{"compound": "MgCdZn2O4", "space_group": "#38", "system": "-0.8% axial strain in the [010] direction", "method": "HSE06@PBE", "theoretical band gap E_g [eV]": 2.28}
{"compound": "AuLi2AsSe4", "space_group": "P-42m", "system": "on the lattice of AuLi2AsS4", "method": "DFT-HSE06", "remark": "doubtful: the step to a band edge, which was taken from another method's bands, may not hold here", "theoretical band gap E_g [eV]": 0.70}
{"compound": "GaBAs2", "space_group": "R3m", "system": "+2% biaxial strain in the (10-10) plane", "method": "DFT-HSE06", "remark": "doubtful: the step to a band edge, which was taken from another method's bands, may not hold here", "theoretical band gap E_g [eV]": 0.62}
{"compound": "h-BN", "space_group": "#194", "system": "+3.38% shear, axes [11-20] and [1-100]", "experiment": "unstrained BN (hexagonal, P63/mmc): band gap 6.4 eV (approximate)", "method": "DFT-r2SCAN", "theoretical band gap E_g [eV]": 4.08}